DFT results

PBEsol (partly with r2SCAN force constants) + T-matrix and Boltzmann transport run on 3C-SiC [F-43m], Te on C's site, charge +1, 1 unpaired electron, no free-carrier scattering, 1e20 defects/cm³ (remark: the same calculation in r2SCAN missed its lab check on dopants that give free carriers; the defect's scattering is probably a little low; leaves out scattering by the defect's spin or reorientation) finished: ⟨τph-def⁻¹⟩ at 2 THz (IFC perturbation only) = 0.10 ns⁻¹, ⟨τph-def⁻¹⟩ at 3 THz (IFC perturbation only) = 0.62 ns⁻¹, ⟨τph-def⁻¹⟩ at 4 THz (IFC perturbation only) = 2.6 ns⁻¹, ⟨τph-def⁻¹⟩ at 6 THz (IFC perturbation only) = 45 ns⁻¹, ⟨τph-def⁻¹⟩ at 8 THz (IFC perturbation only) = 160 ns⁻¹, ⟨τph-def⁻¹⟩ at 12 THz (IFC perturbation only) = 80 ns⁻¹